First-principles data

Q: What does DFT-r2SCAN give for ScTa$_{2}$VRu$_{4}$ (space group P4/mmm)?
A: The DOS within ~0.4 eV of E$_{F}$ is 0.462 states/eV per atom, the spin polarization near the Fermi level is 46.38 %, the maximum site-projected spin moment is 1.633 Bohr magnetons and the enthalpy of mixing ΔH$_{mix}$ from the P4/mmm end members ScV$_{3}$Ru$_{4}$ and ScTa$_{3}$Ru$_{4}$ is -38.49 meV atom⁻¹.

Task: estimate the DFT-HSE06 result for In at the Si position (InSi) in Sc$_{3}$CuZn$_{3}$Si$_{2}$ (space group P31m) (1 in 6).
Answer: DOS within ~0.4 eV of E$_{F}$ 0.248 states/eV per atom